{"compound": "CoCu₃", "space_group": "C2/c, no. 15", "system": "(001) slab, 3.5 Å slab", "method": "PBE", "net spin moment [μB per atom]": 0.47}
{"compound": "GdTl3", "space_group": "Pm-3m", "method": "PBEsol", "net spin moment [μB per atom]": 1.82}
{"compound": "gamma-Ni", "system": "(111) slab, 7.9 Å slab", "method": "PBEsol", "net spin moment [μB per atom]": 0.62}
{"compound": "Li₂FeCoO₄", "space_group": "C2/m, no. 12", "method": "PBEsol", "net spin moment [μB per atom]": 0.12}